1. clean Ir(111) surface, surface Ir atom (bonded to 9 Ir, and to Cl of the adsorbate; level with the adsorbate-free surface's top heavy atom; one of 5 alike) beside reacted GeCl4 (split into Cl3Ge (on Ir) and Cl (on Ir)), adsorbate coverage of 0.98 per nm²: r2SCAN ΔSCF on r2SCAN+rVV10 geometries (remark: its lab check passed, but had no case like this; other products may be lower) Fermi-referenced Ir 4f7/2 XPS binding energy calibrated to a single measured peak 60.48 eV, Ir 4f7/2 core-level shift with respect to the substrate line -0.33 eV, Ir 4f7/2 core-level shift excluding final-state screening, relative to the same line of the substrate -0.34 eV, Ir 4f7/2 core-level shift from the substrate line (final-state part only) 0.01 eV